First-principles data

Calculations on an O atom (neighbours Zn at 1.96 Å (which has 4 O), Zn at 2.02 Å (4 O), In at 2.12 Å (3 O), Zn at 2.13 Å (4 O); 3.42 Å from the defect) at an O vacancy (charge +1; the missing O was bonded to 1 In, 1 Ga and 1 Zn; nearest metals In at 1.8 Å, Zn at 2.0 Å, Ga at 2.8 Å, In at 3.6 Å and Zn at 4.0 Å) in amorphous InGaZnO4 of low density (4.75 g/cm³) with HSE06 on r²SCAN geometries (remark: a learned potential made the glass; this form is never the stable one in HSE06) yield an integrated s spin density within the atom's PAW sphere of 0.007 electrons and a p spin population ρ_p inside the atom's PAW sphere of 0.097 electrons.

Calculations on a Cl atom (in Cl4Si2; bonded to Si; Cl-Si 2.17 Å) of the adsorbed product of the step N-H* + N-Si(SiCl3)Cl2* → (N)2Si(SiCl3)Cl* + HCl (earlier: Si2Cl6 binds at N-H and loses Cl as HCl; SiCl3 = trichlorosilyl) on β-Si3N4 (0001) facet functionalized with NH2 at 6.0/nm² and NH at 6.0/nm² (adsorbed at a surface density of 0.67 × 10¹⁴ per cm²) with HSE06 ΔSCF on r²SCAN+rVV10 geometries (remark: its lab check passed, but had no case like this; the product may have lower forms) yield an E_B(Cl 2p3/2) (adsorbate-free surface E_vac = 0, calibrated to one experimental line) of 202.15 eV.

Calculations on HCOOH(ads) on TiN(111) with oxygen termination (1 ML, next nitrogen sites) and an H:O ratio of 1:3 in the terminating layer, H being bound to O (not dissociated, surface concentration 1.08E14 cm-2) with r²SCAN+rVV10 (remark: an idealized termination) yield a total Bader charge summed over the adsorbate atoms, net of nuclear charge of -0.02 e and a change in surface work function due to the adsorbate of 0.19 eV.

With transition-state theory on rev-vdW-DF2 with r²SCAN+rVV10's prefactor, we obtain for a single Ru adatom on clean MgO(100) (remark: the same calculation in r2SCAN+rVV10 missed its lab check on barriers; assumes that the spin changes freely along the path) a surface-diffusion hop rate per path, lowest-barrier direction, 25 °C of 660 s⁻¹, a surface-diffusion hop rate per path, lowest-barrier direction, 100 °C of 54000 s⁻¹, a surface-diffusion hop rate per path, lowest-barrier direction, 250 °C of 8.1e+06 s⁻¹ and a surface-diffusion hop rate per path, lowest-barrier direction, 400 °C of 1.3e+08 s⁻¹.